Computed values

Task: estimate the PBEsol ΔSCF on r²SCAN+rVV10 geometries result for an O atom (bonded to H and C, and to Zr of the surface; donating an H bond to O) of intact adsorbed CF3COOH on hydroxylated monoclinic ZrO2(-111), with 4.5 bridging OH per nm² (coverage 0.75 per nm²) (remark: its lab check passed, but had no case like this; at best metastable, as a reacted form is lower; a bond of the surface opens).
Answer: BE(O 1s) relative to E_vac of the surface prior to adsorption (single-line experimental calibration) 537.29 eV and ΔBE(O 1s) vs. the substrate peak 2.46 eV

Q: What does PBEsol ΔSCF on r²SCAN+rVV10 geometries give for an O atom (in C10H10LaO3; bonded to 2 O) of the adsorbed product of the step O-La(C5H5)2* + O3 → O-La(C5H5)(C5H5O3)* (earlier: LaCp3 binds at O-H and loses Cp as CpH) on OH-terminated α-cristobalite SiO₂(101) bearing 4.9 single Si–OH groups per square nanometer (at a coverage of 0.61/nm²) (remark: its lab check passed, but had no case like this; the product may have lower forms; less sure, as electrons probably drifted into a level that the hole pulls down)?
A: The BE(O 1s) relative to E_vac of the surface prior to adsorption (single-line experimental calibration) is 539.36 eV and the ΔBE(O 1s) vs. the substrate peak is 1.42 eV.

Task: estimate the r²SCAN ΔSCF on r²SCAN+rVV10 geometries result for an O atom (in C6H15O3Si; bonded to C and Si, and to Hf of the surface) of reacted Si(OEt)4 (split into C6H15O3Si (on Hf and O) and C2H5O (on Hf)) on monoclinic HfO₂ with a fluorinated (001) face carrying bridging fluorine at an areal density of 7.6 nm⁻² (at a coverage of 0.95/nm²) (remark: its lab check passed, but had no case like this; one of several forms of this termination; the surface is metastable, as it has a lower form; other products may be lower).
Answer: BE(O 1s) relative to E_vac of the surface prior to adsorption (single-line experimental calibration) 538.61 eV, ΔBE(O 1s) vs. the substrate peak 2.17 eV, O 1s XPS shift due to initial-state effects, measured from the substrate's own peak 1.16 eV and core-hole screening contribution to the O 1s BE shift relative to the substrate signal 1.01 eV